At the DFT (PBEsol) level, Hf2B3C (Imm2) shows a density of states within about 0.2 eV of the Fermi energy of 0.282 states/eV per atom.

At the HSE06 hybrid DFT level, cubic LaMn2 (Fd-3m) (remark: not the ground state; doubtful; without LO-TO splitting) shows a highest-frequency Γ mode without LO–TO splitting of 164 cm⁻¹.

According to DD-RSH-CAM, Sr5N2Se2 (C2/m) has a calculated minimum direct energy gap of 1.997 eV.

According to evGW0@r²SCAN, thiourea phase I (thiocarbamide) has a calculated minimum direct energy gap of 6.349 eV.

According to DFT (PBEsol), hexagonal NbAuMg (P63/mmc) has a bulk modulus B of 131 GPa.

At the HSE06 hybrid DFT level, SrHg2Sn2 (P21/m) shows a density of states within about 0.2 eV of the Fermi energy of 0.214 states/eV per atom.

At the DFT-LDA level, SnTiO3 (Amm2) shows a calculated minimum direct energy gap of 1.933 eV.

At the SevenNet-0 (machine-learned potential) level, tetragonal CoPt4Ni3 (I4/mmm) shows a stiffness matrix element C44 of 101.5 GPa, an isotropic Poisson ratio (VRH) of 0.356, a speed of sound (longitudinal, polycrystalline) of 4.635 km s⁻¹, a S-wave velocity of the polycrystalline material of 2.190 km s⁻¹ and a Debye temperature from elastic constants of 309.1 K.

At the DFT (PBEsol) level, orthorhombic HfTiW2Si4 (Pmmm) shows a density of states within about 0.2 eV of the Fermi energy of 0.521 states/eV per atom.

According to r2SCAN meta-GGA, tetragonal Li4PtO4 (I4/m) (remark: doubtful: two programs disagree under PBEsol) has a unit-cell parameter a of 6.827 Å and a cell parameter along the c axis of 3.803 Å.

According to HSE06+D3, MoSe2 (P-6m2) (at 1 GPa) has an onset energy of strong light absorption (abs. coeff. 10/μm) of 2.148 eV, a reflectivity at 589 nm of 37.88 %, a real refractive index (589 nm) of 4.176, an extinction coefficient at 589 nm of 0.318, a real refractive index (193 nm) of 2.195 and an extinction coefficient at 193 nm of 2.316. Experimentally, MoSe2 (2H, P63/mmc) at ambient pressure has a refractive index of 4.93 (at 590 nm, Kramers-Kronig reflectivity).

According to r2SCAN meta-GGA, monoclinic RuCuAl4 (C2/m) has a density of states within about 0.2 eV of the Fermi energy of 0.205 states/eV per atom.

According to r2SCAN meta-GGA, tetragonal Ti3NbFe2 (P4/mmm) has a V/N of 14.3 Å3/atom.

According to DFT-LDA, monoclinic PtNb2Se6 (C2/m) has a density of states within about 0.2 eV of the Fermi energy of 0.549 states/eV per atom.

According to DFT (PBEsol), FeCoAl (I4mm) (on the lattice of FeCoGa) has a M_orb for the most magnetic atomic species of 0.049 μ_B.

According to r2SCAN meta-GGA, tetragonal ZrTi2N3 (I4/mmm) (-1.5% uniaxial strain parallel to [110]) has a density of states within about 0.2 eV of the Fermi energy of 0.375 states/eV per atom, an E_strain of 3.862 meV per atom and an axial stress under uniaxial loading (tensile positive) of -8.133 GPa.

At the r2SCAN meta-GGA level, trigonal Ta3Mn5Co3Zn (P3m1) (remark: doubtful) shows a density of states within about 0.4 eV of the Fermi energy of 0.951 states/eV per atom, an electron spin polarization in an energy window around E_F of -15.30 % and a maximum local spin moment of 2.368 μ_B.

According to HSE06@PBE, trigonal PbCdS2 (P3m1) has a calculated bandgap energy of 1.83 eV.

According to DFT (PBEsol), tetragonal Sc4Co (I4/m) has an E_f of -0.14 eV per atom.

At the HSE06 hybrid DFT level, Ba5Mg6 (P-6m2) shows a V/N of 40.9 Å3/atom.

At the TM level, HfSnPt2S8 (P2/m) (-1% biaxial strain in the (001) plane) shows a density of states within about 0.4 eV of the Fermi energy of 0.216 states/eV per atom.

At the BLYP level, monoclinic NaScAs2O7 (C2) ((001) plane strained biaxially by +1%) shows a V/N of 14.2 Å3/atom.

At the DFT (PBEsol) level, tetragonal MnFe4Al3 (P4/mmm) (+2% uniaxial deformation along [001], cell otherwise fixed) (remark: doubtful: the run may have ended in a false, metastable or unconverged electronic or spin state) shows a density of states within about 0.2 eV of the Fermi energy of 1.134 states/eV per atom, an electron spin polarization in an energy window around E_F of 18.60 %, an E_MAE (easy axis > 0) of 0.005 meV per atom, a MAE per unit volume (positive for easy-axis anisotropy) of 0.071 MJ/m³ and a M_orb for the most magnetic atomic species of 0.016 μ_B.

According to PET-OMAD-S (machine-learned potential), tetragonal Sc4Sb2PTe (P4/mmm) has an E_f of -1.13 eV per atom.